formula  space group  case  theory  result
Ni2B  I4/mcm  +0.5% uniaxial strain along [001]  DFT-HSE06  DOS within ~0.2 eV of E_F 0.363 states/eV per atom
VTe₂ (vanadium(IV) telluride)  #186  at a pressure of 0.5 GPa  rev-vdW-DF2+SOC  DOS within ~0.2 eV of E_F 0.673 states/eV per atom; largest magnitude of the atomic orbital moment μ_L 0.014 μ_B
ZrTe2  P63mc  -  DFT (LDA)  DOS within ~0.2 eV of E_F 0.367 states/eV per atom
Pt₄Mg₃Al  #139  -  r²SCAN+SOC  DOS within ~0.2 eV of E_F 0.197 states/eV per atom
V2Rh  I4/mmm  -  optB86b-vdW  DOS within ~0.2 eV of E_F 1.515 states/eV per atom; average Fermi velocity 2.688 10⁵ m/s
NbS (niobium(II) sulfide)  #187  under biaxial strain of +2% in the (101̄0) plane  DFT-r2SCAN  DOS within ~0.2 eV of E_F 0.626 states/eV per atom; average Fermi velocity 5.689 10⁵ m/s; strain energy per atom 14.20 meV atom⁻¹; mean in-plane stress σ_∥ (positive = tensile) 6.998 GPa
Ge₂Si₂C  #44  under biaxial strain of -2.4% in the (100) plane  TM  DOS within ~0.2 eV of E_F 0.069 states/eV per atom
BaRuO₃ (barium ruthenium trioxide)  #186  -  DFT-PBEsol  DOS within ~0.2 eV of E_F 0.675 states/eV per atom